LaIrGa5 (No. 123) was studied in PET-OMat-S (machine-learned potential), where its bulk elastic modulus equals 80 GPa.